DFT results

ωB97X-D3(BJ) run on intermediate of the gas-phase ligand exchange NbCp(CO)4 + AlH3 → NbH(CO)4 + AlH2Cp, spin singlet, original and newly formed bonds coexisting finished: scissile Nb–C bond distance = 2.50 Å, Nb–C Mayer BO (bond cleaved in the reaction) = 0.92, scissile Al–H bond distance = 1.63 Å, Al–H Mayer BO (bond cleaved in the reaction) = 0.50, niobium–hydrogen distance for the bond that the reaction forms = 1.93 Å, Mayer bond order of the new Nb–H bond made by the reaction = 0.40